Simulation summary

* bare CoSi2(111), ending in a Si-Co-Si trilayer, surface Co atom (bonded to 7 Si, and to In of the adsorbate; 0.6 Å below the adsorbate-free surface's top heavy atom) beside intact adsorbed InMe3, coverage 0.91 per nm²: r²SCAN ΔSCF on r²SCAN+rVV10 geometries (remark: its lab check passed, but had no case like this; at best metastable, as a reacted form is lower) EB(Co 2p3/2) − EB(substrate Co 2p3/2) -0.24 eV, initial-state part of BE(Co 2p3/2) − BE(substrate Co 2p3/2) -0.11 eV, Co 2p3/2 final-state shift vs. the substrate line -0.13 eV
* dried non-crystalline SiO2 with strained, surface-exposed Si and free OH at an areal density of 1.4 nm⁻², Co atom (bonded to 7 C, and to Si of the surface) of intact adsorbed CoCp(CO)2, surface coverage 0.69 nm⁻²: PBEsol ΔSCF on r²SCAN+rVV10 geometries (remark: not checked against measurements; one small patch, and a learned potential made the glass; the surface is metastable, as it has a lower form; at best metastable, as a reacted form is lower; less sure for a transition metal in a compound) Co 2p3/2 XPS binding-energy shift relative to the Co with 7 C neighbours in gas-phase CoCp(CO)2 1.04 eV
* clean Co(0001), surface Co atom (bonded to 9 Co, and to Mg of the adsorbate; 0.1 Å below the adsorbate-free surface's top heavy atom; one of 3 alike) beside intact adsorbed MgCp2, surface coverage 1.19 nm⁻²: PBEsol ΔSCF on r²SCAN+rVV10 geometries (remark: its lab check passed, but had no case like this; partly dissociated, with a bond stretched by over 18%; at best metastable, as a reacted form is lower; about the mean of a spin-split line) EB(Co 2p3/2) − EB(substrate Co 2p3/2) -0.15 eV